Computed values

| Compound | Symmetry | Theory | Remark | Basal-plane μp at room temperature [cm2/V·s] | μh along c at room temperature [cm2/V·s] | Hole mobility parallel to the applied stress at room temperature [cm2/V·s] | Average hole mobility perpendicular to the stress at room temperature [cm2/V·s] | expt. |
|---|---|---|---|---|---|---|---|---|
| Mg2SSe | P-4m2 | PBEsol on HSE06 bands+SOC | doubtful | 17.20 | 9.099 | 9.099 | 17.20 | - |
| wurtzite boron phosphide | - | PBEsol on HSE06 bands+SOC | doubtful | 2175 | 1734 | 2175 | 1954 | BP (adamantine, F-43m): hole mobility 500 cm²/(V s) (300 K, Hall mobility); BP (sphalerite, F-43m): hole mobility 70 cm²/(V s) (300 K, low-temperature form); BP (zincblende, F-43m): hole mobility 500 cm²/(V s) (300 K, heavy holes) |